{"formula": "CoFeNi2", "sg": "P4mm", "case": "-2% uniaxial strain along [001]", "xc": "EAM (force field)", "strain energy per atom [meV per atom]": 0.863, "uniaxial normal stress (compression negative) [GPa]": -1.134}
{"formula": "In4GaAlN6", "sg": "P3m1", "case": "-1% uniaxial strain along [11-20]", "xc": "DFT-LDA", "directionally averaged hole effective mass (harmonic mean) [m0]": 0.164, "strain energy per atom [meV per atom]": 0.849, "uniaxial normal stress (compression negative) [GPa]": -1.879}
{"formula": "rocksalt HfC", "xc": "optB86b-vdW", "remark": "without LO-TO splitting", "highest Γ-point phonon frequency [cm⁻¹]": 438}
{"formula": "Ge4Si", "sg": "C2/m, No. 12", "case": "-0.8% biaxial strain in the (100) plane", "xc": "GGA-PBE", "cell volume per atom [Å³ per atom]": 22.9}
{"formula": "anatase HfO2", "case": "-1% biaxial strain in the (001) plane", "xc": "r²SCAN", "electron effective mass [m0]": 0.62}
{"formula": "In4Se3S", "sg": "R3m", "case": "at 2 GPa", "xc": "PBE+D3(BJ)", "length of lattice vector a [angstrom]": 3.966, "unit-cell parameter c [angstrom]": 47.48, "crystal density [g/cm3]": 5.609, "mean nearest-neighbor separation [angstrom]": 2.611, "shortest center-to-vertex distance in the In coordination polyhedron [angstrom]": 2.545, "distance from indium to the furthest atom in its first coordination sphere [angstrom]": 2.765}
{"formula": "InCa2", "sg": "Pnma, No. 62", "case": "+1% biaxial strain in the (001) plane", "xc": "PET-OMAD-S (machine-learned potential)", "strain energy per atom [meV per atom]": 1.124, "mean in-plane stress (negative in compression) [GPa]": 0.575}
{"formula": "Zr3Si5C8", "sg": "P3m1", "xc": "GGA-PBE", "formation energy per atom [eV per atom]": -0.04}
{"formula": "SrBrI", "case": "nanosheet", "xc": "GGA-PBEsol", "remark": "doubtful", "electron affinity χ [eV]": 2.27}
{"formula": "TlGaSeTe", "sg": "R3m", "xc": "MACE-MPA-0+D3(BJ) (machine-learned potential)", "cell volume per atom [Å³ per atom]": 29.9}
{"formula": "Mo3WN4", "sg": "P3m1, No. 156", "case": "-0.8% biaxial strain in the (0001) plane", "xc": "DFT-LDA", "length of lattice vector a [angstrom]": 2.796, "unit-cell parameter c [angstrom]": 22.65, "crystal density [g/cm3]": 11.43, "mean nearest-neighbor separation [angstrom]": 2.128, "shortest center-to-vertex distance in the W coordination polyhedron [angstrom]": 2.103, "distance from tungsten to the furthest atom in its first coordination sphere [angstrom]": 2.177}
{"formula": "MgSrS2", "sg": "P4/mmm, No. 123", "case": "on the lattice of SrMgSe2", "xc": "GGA-PBEsol", "electron effective mass [m0]": 0.17}